Relaxed structures from a DFT study of the reaction Ge-H* + Hf(NEtMe)4 → Ge-NEtMe* + HfH(NEtMe)3 (ligand's swap with surface hydrogen) on Ge(100)-(2×1), with one H on each dimer atom

They can include metastable forms and reference structures, such as a clean host or a free molecule. Learned potentials proposed many of the starting structures, and made any amorphous part.

A slab (C3Ge56H31N), relaxed in r2SCAN+rVV10 with the first 32 atoms held:
91
Lattice="11.3135 0 0 0 11.3135 0 0 0 30" pbc="T T F"
H 3.677 0.849 6.007
H 9.331 0.846 6
H 4.808 1.98 6.007
H 10.467 1.982 6
H 0.846 3.674 6
H 6.505 3.677 6.007
H 1.982 4.811 6
H 7.637 4.808 6.007
H 3.674 6.503 6
H 9.334 6.505 6.007
H 4.811 7.639 6
H 10.465 7.637 6.007
H 0.849 9.334 6.007
H 6.503 9.331 6
H 1.98 10.465 6.007
H 7.639 10.467 6
Ge 2.828 0 6.937
Ge 8.485 0 6.937
Ge 0 2.828 6.937
Ge 5.657 2.828 6.937
Ge 2.828 5.657 6.937
Ge 8.485 5.657 6.937
Ge 0 8.485 6.937
Ge 5.657 8.485 6.937
Ge 1.414 1.414 8.352
Ge 7.071 1.414 8.352
Ge 4.243 4.243 8.352
Ge 9.899 4.243 8.352
Ge 1.414 7.071 8.352
Ge 7.071 7.071 8.352
Ge 4.243 9.899 8.352
Ge 9.899 9.899 8.352
Ge 11.292 0.02 9.758
Ge 8.507 2.805 9.754
Ge 2.807 2.85 9.758
Ge 0.023 5.636 9.759
Ge 5.635 5.679 9.757
Ge 2.847 8.465 9.758
Ge 8.463 8.507 9.759
Ge 5.681 11.291 9.758
Ge 4.244 1.413 11.083
Ge 7.071 4.239 11.079
Ge 9.902 7.074 11.086
Ge 1.407 9.894 11.09
Ge 9.896 1.412 11.249
Ge 4.242 7.074 11.249
Ge 1.415 4.244 11.254
Ge 7.075 9.903 11.256
Ge 5.658 2.828 12.445
Ge 8.49 5.649 12.437
Ge 2.831 11.309 12.442
Ge 11.301 8.491 12.464
Ge 8.492 0 12.72
Ge -0.001 2.821 12.704
Ge 2.832 5.66 12.71
Ge 5.658 8.486 12.709
Ge 1.498 1.331 13.991
Ge 6.99 1.498 14.006
Ge 4.327 4.165 13.999
Ge 9.817 4.312 13.996
Ge 7.146 6.975 13.987
Ge 1.338 7.153 14.003
Ge 9.963 9.814 14.038
Ge 4.162 9.982 14.006
Ge 3.351 2.307 15.249
Ge 5.114 0.544 15.259
Ge 7.952 3.362 15.266
Ge 6.186 5.125 15.264
Ge 10.808 6.154 15.259
Ge 9.012 7.889 15.277
Ge 2.298 9.018 15.266
Ge 0.536 10.789 15.259
H 6.603 8.812 16.284
H 5.468 0.189 16.713
H 2.973 2.679 16.693
H 8.331 2.987 16.709
H 5.806 5.511 16.703
H 11.186 5.758 16.698
H 2.68 8.641 16.71
H 0.191 11.192 16.704
N 8.451 8.196 17.019
H 7.554 10.12 16.989
C 7.275 9.057 17.116
H 10.401 7.98 17.768
H 9.768 9.635 17.891
C 9.501 8.568 17.957
C 6.517 8.881 18.423
H 5.609 9.487 18.41
H 6.235 7.835 18.558
H 9.19 8.362 18.984
H 7.109 9.194 19.283
